When a (100)-oriented La4HfAs5 surface (space group No. 79) (4.7 Å thick layer) is calculated with HISS (remark: doubtful: it includes the strain energy of another functional's geometry), the surface energy γ is 1.10 J m⁻².

We ran HISS on a (10-11)-oriented Pt3Pd2Zn4 surface (space group No. 164) (10.1 Å thick layer) (remark: doubtful: it includes the strain energy of another functional's geometry) and found that its surface energy γ is 1.57 J m⁻².

When a (110)-oriented NaGaO2 surface (space group No. 122) (7.3 Å thick layer) is calculated with PBEsol, the surface energy γ is 1.13 J m⁻².

When a (11-20)-oriented Al surface (space group No. 166) (11.4 Å thick layer) is calculated with HSE06 (remark: doubtful: it includes the strain energy of another functional's geometry), the surface energy γ is 1.00 J m⁻². When Al (Fm-3m) is measured, the mean surface energy is 1.08 J/m² (at the melting point).

We ran BLYP on the (101) surface of MnFe4Ni5 (space group P4/m) (8.9 Å film) (remark: doubtful: it includes the strain energy of another functional's geometry) and found that its surface energy γ is 2.11 J m⁻².

We ran PET-OMAD-S (machine-learned potential) on the (100) surface of MgAg2SiTe4 (space group I-42m) (12.6 Å film) and found that its surface energy γ is 0.39 J m⁻².

We ran r2SCAN+SOC on a (001)-oriented MgRh4Ge6 surface (space group No. 121) (13.6 Å thick layer) (remark: doubtful: it includes the strain energy of another functional's geometry) and found that its surface energy γ is 1.37 J m⁻².

When the (11-20) surface of WB2 (space group R-3m) (11.7 Å film) is calculated with r2SCAN, the surface energy γ is 3.54 J m⁻².